Simulation summary

We ran DFT-LDA on the Nb-Mo compound Nb₂Mo₃ [C2/m] and found that its calculated E_gap is 0.00 eV.
We ran optB88-vdW on a neutral Nb vacancy in rock-salt NbC [Fm-3m] (54-atom cell) and found that its DOS within ~0.4 eV of EF is 0.336 states/eV per atom.
When a substitutional Al impurity at the Ge site (site 2 of 3) in W₄Ge₃Si₅ [Amm2] (on 1 of 6 sublattice sites) is calculated with DFT-LDA, the DOS within ~0.4 eV of EF is 0.211 states/eV per atom.
When Pb₂Si₃Ge₅ [C2] is calculated with r2SCAN+rVV10 (remark: doubtful: it includes the strain energy of another functional's geometry), the formation energy per atom is 0.16 eV atom⁻¹.
We ran PET-MAD-S 1.6 (machine-learned potential) on AlInGa₄P₄As₂ [Cm] and found that its GH is 42.71 GPa, its E_Hill is 106.8 GPa, its highest Γ-point phonon frequency of the simulation cell is 400.0 cm^-1 and its mixing energy relative to InGa₂P₂As and AlGa₂P₂As in the Imm2 structure is 3.622 meV per atom.
When the (010) facet of barium selenide BaSe₂ [C2/c] (9.6 Å thin film) is calculated with GGA-PBE (remark: doubtful: it includes the strain energy of another functional's geometry), the surface energy is 0.58 J/m2.
When spinel LiTi₂S₄ is calculated with GGA-PBEsol, the formation energy per atom is -1.42 eV atom⁻¹.
When the (001) surface of TaSi2 [I4/mmm] (8.2 Å film) is calculated with GGA-PBE, the DOS within ~0.2 eV of EF is 0.385 states/eV per atom.